First-principles data

Within AM05, Hf$_3$N$_2$ (R3m) is found to have a mean density of states in a window of roughly ±0.2 eV centred on E$_F$ of 0.613 states/eV per atom.